Simulation summary

Calculations on monoclinic BaUO2(PO4)F [P2_1/c] with r²SCAN yield a calculated lowest direct energy gap with spin–orbit effects of 2.24 eV.
With r2SCAN+rVV10, we obtain for monoclinic CdUO2(TeO3)2 [C2/m] a calculated lowest direct energy gap with spin–orbit effects of 2.11 eV.
With r2SCAN+rVV10, we obtain for Ca3CeTh2P6 [C2/m] a calculated lowest direct energy gap with spin–orbit effects of 0.79 eV.
Calculations on trigonal CaI2·6H2O [P321] with r2SCAN+rVV10 yield a calculated lowest direct energy gap with spin–orbit effects of 3.59 eV.
Calculations on InSnO2F [P4mm] with r2SCAN+rVV10 yield a calculated lowest direct energy gap with spin–orbit effects of 2.61 eV.
Calculations on monoclinic Ba2AgBiO6 [C2/m] with r²SCAN yield a calculated lowest direct energy gap with spin–orbit effects of 1.03 eV.
Calculations on orthorhombic Cs2AgICl4 [Imma] with r2SCAN+rVV10 yield a calculated lowest direct energy gap with spin–orbit effects of 2.16 eV.
With r2SCAN+rVV10, we obtain for monoclinic NaAc2InTe4 [P2/m] a calculated lowest direct energy gap with spin–orbit effects of 1.24 eV.
With r2SCAN+rVV10, we obtain for triclinic PdTeIBr [P-1] a calculated lowest direct energy gap with spin–orbit effects of 0.83 eV.
With r2SCAN+rVV10, we obtain for monoclinic RbHgZnCl5 [C2/c] a calculated lowest direct energy gap with spin–orbit effects of 2.54 eV.
With r²SCAN, we obtain for trigonal KNaPbF6 [P-31c] a calculated lowest direct energy gap with spin–orbit effects of 4.57 eV.
With r2SCAN+rVV10, we obtain for hexagonal PI3 (phosphorus triiodide) [P6_3] a calculated lowest direct energy gap with spin–orbit effects of 2.00 eV.